Simulation summary

With MS2, we obtain for Ga3P2As (space group P3m1) a calculated direct band gap of 1.628 eV.
Calculations on InB3Sb4 (space group No. 115) with SCAN yield a density of states within about 0.2 eV of the Fermi energy of 0.106 states/eV per atom.
Calculations on scandium gallium aluminum nitride (ScGaAlN3) (space group No. 44) (+1.5% strain applied along the [010] axis) with GGA-PBEsol (remark: without LO-TO splitting) yield an ω_max(Γ) of 640 cm^-1.
Calculations on CoNiB2 (space group Amm2) (at 4 GPa) with r2SCAN+rVV10 yield a density of states within about 0.2 eV of the Fermi energy of 0.472 states/eV per atom, an average vF of 3.581 10⁵ m/s, a Drude plasma energy ħω_p averaged over directions of 5.081 eV and a (ρλ)_avg over directions of 7.924 10⁻¹⁶ Ω m².
With DFT-LDA, we obtain for Mg3Te2S (space group No. 9) ((001) in-plane biaxial strain of +1.5%) a strain-induced change in total energy of 3.016 meV atom⁻¹ and a mean in-plane stress (negative in compression) of 1.131 GPa.
With HSE12, we obtain for iridium tungsten oxide (Ir3WO8) (space group No. 71) a maximum atom-resolved spin moment of 0.371 μ_B.
Calculations on intermetallic Pt4Pd6LiCu (space group No. 139) with BEEF-vdW yield a calculated energy band gap of 0.00 eV.
Calculations on SmRh3B (space group Pm-3m) with HSE yield a density of states within about 0.4 eV of the Fermi energy of 0.934 states/eV per atom, a DOS spin polarization near EF of 90.04 % and a maximum atom-resolved spin moment of 5.253 μ_B.
With r²SCAN, we obtain for CaYbCo4Ge4 (space group Cmmm) a mean interatomic distance between calcium and its 16 nearest neighbouring atoms of 3.147 Å.
With BLYP, we obtain for intermetallic Ru3RhAl4 (space group No. 47) a density of states within about 0.2 eV of the Fermi energy of 0.652 states/eV per atom.
With rVV10, we obtain for TlCdFBr2 (space group No. 11) (remark: without LO-TO splitting) an ω_max(Γ) of 318 cm^-1.
Calculations on magnesium scandium silicide (MgScSi2) (space group No. 123) with r2SCAN+D3(BJ)-ATM yield a V/N of 16.7 Å³ per atom.
With MACE-MPA-0 (machine-learned potential), we obtain for SrAu2Sn2 (space group I4/mmm) a lowest ω_opt(Γ) (< 0 if imaginary) of 31.89 cm^-1.
With SG4, we obtain for Zr2N2S (space group No. 139) a lowest ω_opt(Γ) (< 0 if imaginary) of -27.71 cm^-1.
With SCAN, we obtain for W4V2CN5 (space group No. 156) (remark: doubtful: it includes the strain energy of another functional's geometry) a formation energy from the elements of -0.40 eV atom⁻¹.
Calculations on NaInTe2 (space group P-4m2) with PBEsol+D3(BJ) (remark: without LO-TO splitting) yield an ω_max(Γ) of 207 cm^-1.